Calculated properties

Within HSE, S on Si's site in 4H-SiC in P63mc (in its lowest form at each charge) (remark: the same atoms are lower as another defect; not checked against measurements) is found to have a transition level above valence band (+1/0) of 2.13 eV, a pressure coefficient of the transition level's height above the valence band (+1/0) of 13 meV/GPa and a pressure coefficient of the transition level's depth below the conduction band (+1/0) of -11 meV/GPa. As measured, SiC (4H, P63mc) has a defect level below the conduction band of 410 meV (for S, donor, deeper level, assigned to cubic site, Hall effect).
Y on the Al site adjacent to an Al vacancy in AlN (net spin 2 μB at charge +1 and 3 μB at charge 0, in a metastable form at charge +1) was studied in HSE (remark: the same atoms are lower as another defect; may be a broken-symmetry spin state; the spin is unsure), where its transition level above valence band (+1/0) equals 0.84 eV and its transition level below conduction band (+1/0) equals 4.75 eV.
Re on Hf's site in monoclinic HfO2 in P21/c (net spin 1 μB at charge -4 and 0 μB at charge -5) was studied in DD-r2SCAN (remark: an unsure charge correction), where its transition level above valence band (-4/-5) equals 5.66 eV and its transition level below conduction band (-4/-5) equals 0.92 eV.
Within r2SCAN with HSE06 band edges, Rh on the Zr site in ZrO2 in Pca21 (remark: less sure for a partly filled d or f shell; the host's gap may be too narrow) is found to have a transition level above valence band (-1/-2) of 3.60 eV, a transition level below conduction band (-1/-2) of 1.90 eV, a transition level above valence band (-2/-3) of 3.96 eV and a transition level below conduction band (-2/-3) of 1.54 eV.
Within dielectric-dependent range-separated hybrid r2SCAN, a missing W atom next to an adsorbed H atom in unsupported monolayer 2H-WS2 (remark: such values missed their lab check) is found to have a transition level above valence band (-1/-2) of 2.66 eV, a transition level below conduction band (-1/-2) of 0.27 eV and a transition level relative to the vacuum level (-1/-2) of -3.77 eV.
Within r2SCAN+rVV10, Ta_Mo in free-standing monolayer 2H-MoTe2 (remark: such values missed their lab check) is found to have a transition level above valence band (0/-1) of 0.37 eV, a transition level below conduction band (0/-1) of 0.80 eV and a transition level relative to the vacuum level (0/-1) of -4.70 eV.
Zr on Ca's site in CaF2 in Fm-3m was studied in r2SCAN with HSE06 band edges (remark: less sure for a partly filled d or f shell; the host's gap may be too narrow), where its transition level above valence band (+2/+1) equals 6.10 eV, its transition level below conduction band (+2/+1) equals 3.34 eV, its transition level above valence band (+1/0) equals 7.45 eV and its transition level below conduction band (+1/0) equals 2.00 eV.
N on the O site adjacent to an Al vacancy in theta-Al2O3 (in its lowest form at each charge) was studied in r²SCAN (remark: not checked against measurements), where its transition level above valence band (+1/0) equals 1.69 eV, its pressure coefficient of the transition level's height above the valence band (+1/0) equals 6 meV/GPa and its pressure coefficient of the transition level's depth below the conduction band (+1/0) equals 39 meV/GPa.
Pb on the Ta site in B-Ta2O5 was studied in r2SCAN with HSE06 band edges + a polaron self-interaction correction (remark: spin-orbit coupling matters here, and is left out; a charge may not be stable; the host's gap is unsure; the carriers probably lie mostly on the host's atoms; this method missed its lab check), where its transition level above valence band (0/-1) equals 0.96 eV and its transition level below conduction band (0/-1) equals 3.78 eV.
As on W's site in WO3 in P21/c was studied in G0W0@r2SCAN + r2SCAN relaxation energies (remark: a lower state may be missing; the carriers may be the host's own; a charge may not be stable; the host's gap is unsure; the carriers probably lie mostly on the host's atoms; a doubtful quasiparticle; not converged with the cell's size; not checked against measurements), where its transition level above valence band (+3/+2) equals 0.12 eV.
Within r2SCAN+rVV10 with HSE06 band edges, H on the Se site in 2H-WSe2 in P63/mmc (remark: this method missed its lab check) is found to have a transition level above valence band (+1/0) of 0.47 eV, a transition level below conduction band (+1/0) of 1.03 eV, a transition level above valence band (0/-1) of 1.03 eV and a transition level below conduction band (0/-1) of 0.47 eV.
Within DD-RSH-CAM, Pb on the Ga site in GaAs (remark: spin-orbit coupling matters here, and is left out; a charge may not be stable; this method missed its lab check) is found to have a transition level above valence band (+1/0) of 1.40 eV, a transition level below conduction band (+1/0) of 0.17 eV, a transition level above valence band (0/-1) of 1.55 eV and a transition level below conduction band (0/-1) of 0.02 eV. As measured, GaAs (F-43m) has a defect level below the conduction band of 0.0058 eV (for Pb, donor), a defect level below the conduction band of 0.00577 eV (for Pb, donor), a defect level above the valence band of 0.12 eV (for Pb, acceptor, approximate) and a defect level above the valence band of 0.12 eV (for Pb, acceptor, photoluminescence).
Re on the Si site in beta-Si3N4 (net spin 1 μB at charge 0 and 0 μB at charge -1) was studied in HISS (remark: this method missed its lab check), where its transition level above valence band (0/-1) equals 3.97 eV and its transition level below conduction band (0/-1) equals 2.65 eV.
Ge on Si's site next to a vacancy of Si in diamond cubic Si in Fd-3m (in its lowest form at each charge) was studied in r²SCAN (remark: the spin is unsure), where its transition level above valence band (0/-1) equals 0.60 eV, its pressure coefficient of the transition level's height above the valence band (0/-1) equals 4 meV/GPa and its pressure coefficient of the transition level's depth below the conduction band (0/-1) equals -22 meV/GPa.
Within DD-RSH-CAM, Mg on the Hf site in ordered Hf0.5Zr0.5O2 in P21 (an ordered alloy) (remark: the carriers may be the host's own; a charge may not be stable) is found to have a transition level above valence band (+2/0) of 1.11 eV and a transition level below conduction band (+2/0) of 5.63 eV.
Within HISS, interstitial F next to interstitial H in alpha-quartz SiO2 in P3221 (net spin 1 μB at charge -1 and 0 μB at charge -2) (remark: one charge is never the lowest (negative U); the pair isn't bound at some charges; this method missed its lab check) is found to have a transition level above valence band (-1/-2) of 6.09 eV and a transition level below conduction band (-1/-2) of 2.88 eV.
Nb on Zr's site in free-standing monolayer ZrNCl (β) was studied in HSE (remark: a shallow level, mostly set by the cell's size; depends on the cell's size; such values missed their lab check), where its transition level above valence band (+1/0) equals 2.46 eV, its transition level below conduction band (+1/0) equals 0.43 eV and its transition level relative to the vacuum level (+1/0) equals -4.97 eV.
Within G0W0@r2SCAN + r2SCAN relaxation energies, Ru at an interstitial site in bixbyite Y2O3 (remark: a lower state may be missing; less sure for a partly filled d or f shell; the host's gap may be too narrow; not converged with the cell's size; not checked against measurements) is found to have a transition level above valence band (+2/+1) of 3.84 eV.
P_S in free-standing monolayer 2H-MoS2 was studied in dielectric-dependent range-separated hybrid r2SCAN (remark: such values missed their lab check), where its transition level above valence band (+1/0) equals -0.06 eV, its transition level below conduction band (+1/0) equals 2.81 eV, its transition level relative to the vacuum level (+1/0) equals -6.71 eV, its transition level above valence band (0/-1) equals 1.04 eV, its transition level below conduction band (0/-1) equals 1.71 eV and its transition level relative to the vacuum level (0/-1) equals -5.61 eV.
Within DD-PBE0 on r2SCAN geometries, iridium interstitial in amorphous HfSiO4 (mean over cells' lowest sites) (remark: not checked against measurements; a learned potential made the glass) is found to have a transition level above valence band (+3/+2) of 2.78 eV, a transition level above valence band (+2/+1) of 3.56 eV, a transition level above valence band (+1/0) of 4.34 eV and a transition level above valence band (0/-1) of 4.50 eV.
Ni on Pd's site in free-standing monolayer PdS2 (pentagonal) was studied in r2SCAN+rVV10 + spin-orbit coupling (remark: such values missed their lab check), where its transition level above valence band (0/-1) equals 1.83 eV, its transition level below conduction band (0/-1) equals -0.41 eV and its transition level relative to the vacuum level (0/-1) equals -3.92 eV.
Interstitial Zn in AlSb in F-43m was studied in DD-RSH-CAM (remark: a charge may not be stable; a lower state may be missing; spin-orbit coupling matters here, and is left out; this method missed its lab check), where its transition level above valence band (+2/+1) equals 0.15 eV and its transition level below conduction band (+2/+1) equals 1.64 eV.
ruthenium interstitial in amorphous ZrO2 (mean over cells' lowest sites) was studied in HSE06 on r2SCAN geometries (remark: not checked against measurements; a learned potential made the glass), where its transition level above valence band (+4/+3) equals 1.88 eV, its transition level above valence band (+3/+2) equals 2.53 eV, its transition level above valence band (+2/+1) equals 3.45 eV, its transition level above valence band (+1/0) equals 3.71 eV and its transition level above valence band (0/-1) equals 4.45 eV.
Within DD-RSH-CAM, Ar at an interstitial site in rhombohedral BaTiO3 (remark: the carriers may be the host's own; a lower state may be missing; the guest may have taken a host atom's site; a charge may not be stable; this method missed its lab check) is found to have a transition level above valence band (+4/+3) of 1.22 eV and a transition level below conduction band (+4/+3) of 4.08 eV.